Computed values

With transition-state theory on HSE06-D3(BJ)//r2SCAN+rVV10, we obtain for the reaction N-H* + TiBr4 → N-TiBr3* + HBr on amorphous Si3N4 with 4.3 NH2 and 4.3 NH per nm² (1.16 nm² cell, gas at 10 Pa) (remark: r2SCAN+rVV10 missed its lab check on sticking probabilities; its edge-sharing tetrahedra may be unusually reactive; one patch of a glass that a learned potential made; the adsorbed by-product has given its proton to another atom; the saddle may be that of another motion; the slab has a lower form) a log10(k_rev/s⁻¹) at 250 °C of 6.7.